Calculations on Rh2(SO4)3 in R-3 with DFT-r2SCAN yield a stiffness coefficient c15 of 8.5 GPa.
Calculations on tetragonal lanthanum palladium aluminum germanide La2PdAl4Ge2 in I4/mmm, no. 139 with DFT-r2SCAN yield a stiffness coefficient c11 of 154 GPa, a stiffness coefficient c12 of 49.4 GPa, a stiffness coefficient c13 of 40.2 GPa, a stiffness coefficient c33 of 180 GPa, a stiffness coefficient c44 of 50.9 GPa and a stiffness coefficient c66 of 55.3 GPa.
With DFT-r2SCAN, we obtain for monoclinic O6PtSbSr2 in C2/m, no. 12 a stiffness coefficient c11 of 164 GPa, a stiffness coefficient c12 of 65.4 GPa, a stiffness coefficient c13 of 60.7 GPa, a stiffness coefficient c22 of 232 GPa, a stiffness coefficient c23 of 122 GPa and a stiffness coefficient c33 of 265 GPa.
Calculations on monoclinic Ti-Ir-Ga compound Ti6Ir5Ga in C2/m, no. 12 with DFT-r2SCAN yield a stiffness coefficient c44 of 108 GPa, a stiffness coefficient c55 of 58.4 GPa, a stiffness coefficient c66 of 81.5 GPa, a stiffness coefficient c15 of 25.7 GPa, a stiffness coefficient c25 of 4.9 GPa and a stiffness coefficient c35 of -14.2 GPa.